First-principles data

| crystal | system | functional | remark | result |
|---|---|---|---|---|
| Si₂Cl₆* on Si-terminated IrSi(011) (setting with b < a < c) | - | rev-vdW-DF2 | - | ΔZPE of adsorption 0.02 eV; net QTAIM charge on the adsorbate -0.05 e; Δφ on adsorption at 1.57 nm² per adsorbate -0.16 eV; upper end of the adsorbate's harmonic vibrational spectrum 589 cm⁻¹ |
| NiF₂ adsorbate on Ni-terminated δ-Ni₂Si(100) (lattice axes b < a < c) | - | rev-vdW-DF2 | a pose with a barely broken bond is lower; some starts fell apart, so it may be short-lived | ΔZPE of adsorption 0.02 eV; net QTAIM charge on the adsorbate -0.95 e; Δφ on adsorption at 1.05 nm² per adsorbate 0.69 eV; upper end of the adsorbate's harmonic vibrational spectrum 401 cm⁻¹ |
| SiClI₃ on the Si-terminated (111) surface of C54-phase TiSi₂ | - | rev-vdW-DF2 | - | ΔZPE of adsorption 0.01 eV; net QTAIM charge on the adsorbate -0.08 e; Δφ on adsorption at 1.36 nm² per adsorbate -0.15 eV; upper end of the adsorbate's harmonic vibrational spectrum 526 cm⁻¹ |
| MoO₂I₂ on Si-terminated Mo₃Si(110) | - | rev-vdW-DF2 | - | ΔZPE of adsorption 0.02 eV; net QTAIM charge on the adsorbate -2.49 e; Δφ on adsorption at 1.35 nm² per adsorbate 0.27 eV; upper end of the adsorbate's harmonic vibrational spectrum 619 cm⁻¹ |
| Si-terminated MoSi₂(101̄1) slab (hexagonal bulk structure) with CH₃CH₂CH₃ adsorbed | - | rev-vdW-DF2 | - | ΔZPE of adsorption 0.01 eV; net QTAIM charge on the adsorbate -0.04 e; Δφ on adsorption at 1.07 nm² per adsorbate -0.09 eV; upper end of the adsorbate's harmonic vibrational spectrum 2998 cm⁻¹ |
| Al(CH3)2Cp adsorbed on Al-terminated θ-CuAl2(001) | - | rev-vdW-DF2 | - | ΔZPE of adsorption -0.04 eV; net QTAIM charge on the adsorbate -1.64 e; Δφ on adsorption at 1.46 nm² per adsorbate -0.29 eV; upper end of the adsorbate's harmonic vibrational spectrum 3081 cm⁻¹ |
| Rh(acac)(CO)₂ on Rh(211) | acac: acetylacetonate | rev-vdW-DF2 | some starts fell apart, so it may be short-lived | ΔZPE of adsorption -0.1 eV; net QTAIM charge on the adsorbate -0.62 e; Δφ on adsorption at 1.78 nm² per adsorbate 0.03 eV; upper end of the adsorbate's harmonic vibrational spectrum 3056 cm⁻¹ |
| SiHCl3 adsorbed on Si-terminated TiSi(210) (axes b < c < a) | - | rev-vdW-DF2 | some starts fell apart, so it may be short-lived | ΔZPE of adsorption -0.03 eV; net QTAIM charge on the adsorbate -0.89 e; Δφ on adsorption at 0.97 nm² per adsorbate 0.43 eV; upper end of the adsorbate's harmonic vibrational spectrum 1474 cm⁻¹ |
| SiFI₃ on Si-terminated CoSi₂(111) | - | rev-vdW-DF2 | - | ΔZPE of adsorption 0.01 eV; net QTAIM charge on the adsorbate 0.00 e; Δφ on adsorption at 1.12 nm² per adsorbate 0.08 eV; upper end of the adsorbate's harmonic vibrational spectrum 857 cm⁻¹ |
| CH₂NH on Al-terminated Al₃Ta(110) | - | rev-vdW-DF2 | - | ΔZPE of adsorption 0.07 eV; net QTAIM charge on the adsorbate -1.43 e; Δφ on adsorption at 1.4 nm² per adsorbate -0.23 eV; upper end of the adsorbate's harmonic vibrational spectrum 3279 cm⁻¹ |
| BH₂OC(CH₃)(CHC(CH₃)(O)) on Ru(101̄1) | - | rev-vdW-DF2 | some starts fell apart, so it may be short-lived | ΔZPE of adsorption -0.17 eV; net QTAIM charge on the adsorbate -0.84 e; Δφ on adsorption at 0.93 nm² per adsorbate -0.52 eV; upper end of the adsorbate's harmonic vibrational spectrum 3038 cm⁻¹ |
| MoCl₅_ads on molybdenum (111) | - | rev-vdW-DF2 | some starts fell apart, so it may be short-lived | ΔZPE of adsorption 0.02 eV; net QTAIM charge on the adsorbate -1.73 e; Δφ on adsorption at 1.2 nm² per adsorbate 0.92 eV; upper end of the adsorbate's harmonic vibrational spectrum 304 cm⁻¹ |
| CH₃C(CH₂)CH₃_ads on iridium (111) | - | rev-vdW-DF2 | - | ΔZPE of adsorption 0.02 eV; net QTAIM charge on the adsorbate -0.09 e; Δφ on adsorption at 1.03 nm² per adsorbate -0.65 eV; upper end of the adsorbate's harmonic vibrational spectrum 3003 cm⁻¹ |
| AlH2I adsorbed on Al-terminated Al3Ti(110) | - | rev-vdW-DF2 | - | ΔZPE of adsorption 0.05 eV; net QTAIM charge on the adsorbate -1.22 e; Δφ on adsorption at 1.4 nm² per adsorbate 0.24 eV; upper end of the adsorbate's harmonic vibrational spectrum 1269 cm⁻¹ |
| SiCl₂ adsorbed on the Ni/Si-terminated NiSi(111) surface | - | rev-vdW-DF2 | - | ΔZPE of adsorption 0.05 eV; net QTAIM charge on the adsorbate -0.17 e; Δφ on adsorption at 1.16 nm² per adsorbate 0.27 eV; upper end of the adsorbate's harmonic vibrational spectrum 510 cm⁻¹ |
| NbH3Cp2 adsorbed on Si-terminated NbSi2(10-12) | - | rev-vdW-DF2 | - | ΔZPE of adsorption -0.01 eV; net QTAIM charge on the adsorbate 0.02 e; Δφ on adsorption at 2.05 nm² per adsorbate -1.39 eV; upper end of the adsorbate's harmonic vibrational spectrum 3163 cm⁻¹ |
| Al(N(CH3)2)3 adsorbed on Al/Rh-terminated RhAl(110) | - | rev-vdW-DF2 | - | ΔZPE of adsorption 0.01 eV; net QTAIM charge on the adsorbate -0.23 e; Δφ on adsorption at 1.77 nm² per adsorbate -0.63 eV; upper end of the adsorbate's harmonic vibrational spectrum 2995 cm⁻¹ |
| WO2F2 adsorbed on Si-terminated tetragonal WSi2(112) | - | rev-vdW-DF2 | - | ΔZPE of adsorption 0.03 eV; net QTAIM charge on the adsorbate -1.86 e; Δφ on adsorption at 1.24 nm² per adsorbate 0.51 eV; upper end of the adsorbate's harmonic vibrational spectrum 651 cm⁻¹ |
| Al(CH3CH(CH3)O)Cl2 adsorbed on Al-terminated γ-TiAl(110) | - | rev-vdW-DF2 | - | ΔZPE of adsorption 0.01 eV; net QTAIM charge on the adsorbate -1.19 e; Δφ on adsorption at 1.37 nm² per adsorbate 0.10 eV; upper end of the adsorbate's harmonic vibrational spectrum 3022 cm⁻¹ |
| PtF₄* on Si-terminated PtSi(011) (setting with b < a < c) | - | rev-vdW-DF2 | - | ΔZPE of adsorption 0.01 eV; net QTAIM charge on the adsorbate -1.62 e; Δφ on adsorption at 1.58 nm² per adsorbate 0.35 eV; upper end of the adsorbate's harmonic vibrational spectrum 587 cm⁻¹ |
| SiH₂Br₂/HfSi(210) (Si termination, lattice parameters b < c < a) | - | rev-vdW-DF2 | some starts fell apart, so it may be short-lived | ΔZPE of adsorption -0.02 eV; net QTAIM charge on the adsorbate -1.01 e; Δφ on adsorption at 1.07 nm² per adsorbate 0.27 eV; upper end of the adsorbate's harmonic vibrational spectrum 2148 cm⁻¹ |
| AlF₃ on Al-terminated RuAl(100) | - | rev-vdW-DF2 | - | ΔZPE of adsorption 0.03 eV; net QTAIM charge on the adsorbate -0.47 e; Δφ on adsorption at 1.07 nm² per adsorbate 0.80 eV; upper end of the adsorbate's harmonic vibrational spectrum 786 cm⁻¹ |
| AlHI2 adsorbed on Al/Co-terminated CoAl(110) | - | rev-vdW-DF2 | an adsorbate has partly split; some starts fell apart, so it may be short-lived | ΔZPE of adsorption 0.02 eV; net QTAIM charge on the adsorbate 0.13 e; Δφ on adsorption at 0.91 nm² per adsorbate -0.37 eV; upper end of the adsorbate's harmonic vibrational spectrum 1881 cm⁻¹ |
| adsorbed TaBr₄ species on the N-terminated (101̄1) facet of ε-phase TaN | - | rev-vdW-DF2 | some starts fell apart, so it may be short-lived | ΔZPE of adsorption 0.02 eV; net QTAIM charge on the adsorbate -0.51 e; Δφ on adsorption at 1.12 nm² per adsorbate 0.62 eV; upper end of the adsorbate's harmonic vibrational spectrum 214 cm⁻¹ |